Simulation summary

r²SCAN run on a-ZrO2/a-Al2O3 interface with a nearby oxygen vacancy, 5.4 Å deep in a-ZrO2, measured from interface 1 (remark: one site in one model; a metastable level in HSE06; the glass itself may hold the carrier; a lower structure may be missing; the same calculation in HSE06 missed its lab check) finished: transition level above valence band of amorphous ZrO2 (+2/+1) = 3.33 eV